Simulation summary

With PBEsol, we obtain for interstitial Cu at the Σ7 (21-30) twin boundary in WC-type TaN (one solute atom per 0.90 nm²) (remark: not checked against measurements; it's nearly two separate defects in one place) a segregation energy from an interstitial site in bulk TaN (negative if bound) (most stable site) of -5.98 eV.